Q: What does DFT-r2SCAN give for NiCdF6 (R-3) (remark: doubtful: two programs disagree under PBEsol)?
A: The median photon energy of the optical transitions is 4.625 eV.

Q: What does DFT-r2SCAN give for CsHg2TlTe3Se (P1)?
A: The median photon energy of the optical transitions is 3.754 eV and the mixing energy relative to CsHg2TlTe4 and CsHg2TlSe4 in the I222 structure is 4.675 meV per atom.

Task: estimate the DFT-HSE06 result for GaAl4As2Sb3 (Cm).
Answer: median photon energy of the optical transitions 4.445 eV

Task: estimate the r2SCAN0 result for CoAsP (P21/c).
Answer: median photon energy of the optical transitions 4.155 eV

Q: What does DD-r2SCANH give for In2CrO6 (I-42m)?
A: The median photon energy of the optical transitions is 7.302 eV.

Q: What does LC-ωPBE give for Mg8N4H3F (R-3m)?
A: The median photon energy of the optical transitions is 12.85 eV.

Task: estimate the rev-vdW-DF2 result for Ca3PbMo2O10 (Pmm2).
Answer: median photon energy of the optical transitions 6.501 eV

Q: What does GW (G₀W₀@HSE06) give for Cd4S3Se (Cm)?
A: The median photon energy of the optical transitions is 6.851 eV.

Q: What does DFT-r2SCAN give for Li3PSe4 (I-42m)?
A: The median photon energy of the optical transitions is 6.636 eV.

Task: estimate the DFT-HSE06 result for SrCaGe4O10 (P1).
Answer: median photon energy of the optical transitions 11.73 eV

Task: estimate the B1WC result for Zn4As7P (P1).
Answer: median photon energy of the optical transitions 4.712 eV

Task: estimate the mTASK result for PbMgSnSe3 (C2).
Answer: median photon energy of the optical transitions 4.014 eV